First-principles data

[r2SCAN on HSE06 geometries] alpha-GaN, complex formed by a substitutional calcium impurity at the gallium site and a substitutional iron impurity at the gallium site (CaGa–FeGa), charge 0, spin 2, about Cs symmetry, nucleus: Ca with 4 N at 2.21 to 2.28 Å, part of the defect, 3.15 Å from the atom with the most spin: CQ(⁴³Ca) = -1.54 MHz, Voronoi atomic spin population ρ = 0.001 electrons
[r2SCAN on HSE06 geometries] w-AlN, complex formed by a substitutional calcium impurity at the aluminum site and a substitutional magnesium impurity at the aluminum site (CaAl–MgAl), charge 0, spin 1, about Cs symmetry, nucleus: Ca with 4 N at 2.18 to 2.25 Å, part of the defect, 2.22 Å from the atom with the most spin (remark: the ground state is unsure): CQ(⁴³Ca) = 3.48 MHz, Voronoi atomic spin population ρ = 0.093 electrons